Simulation summary

Compound	Symmetry	Functional	Atomic volume [Å³ per atom]
ScIr₂Ga₂	I4/mmm	DFT-PBEsol	16.7